Simulation summary

Task: estimate the HSE06 result for Ge on Si's site next to interstitial Cu in diamond cubic Si (Fd-3m) (charge 0, spin 1/2, about C2v symmetry, nucleus: Si with 4 Si at 2.36 Å, 4.71 Å from the atom with the most spin, mean of 2 alike) (remark: probably depends on the cell's size).
Answer: net unpaired spin inside the atomic Voronoi polyhedron 0.004 electrons and integrated s spin density inside the atomic PAW sphere 0.003 electrons

Task: estimate the r2SCAN on HSE06 geometries result for Al at the Hf position neighboring Ta at the Hf position in m-HfO2 (charge +1, spin 1/2, about C1 symmetry, nucleus: Hf with 7 O at 2.03 to 2.31 Å, 2.31 Å from the atom with the most spin) (remark: a lower, rearranged state exists).
Answer: net unpaired spin inside the atomic Voronoi polyhedron -0.010 electrons

Q: What does DD-PBE0 on HSE06 geometries give for O at the C position neighboring S at the C position in 4H-SiC (P63mc, hexagonal) (4H polytype, charge +1, spin 1/2, on the hexagonal site of C and the hexagonal site of C, about C1 symmetry, nucleus: Si with 3 C at 1.83 to 1.85 Å and 1 S at 2.17 Å, 4.55 Å from the atom with the most spin) (remark: probably depends on the cell's size; sensitive to the k-mesh)?
A: The net unpaired spin inside the atomic Voronoi polyhedron is 0.011 electrons.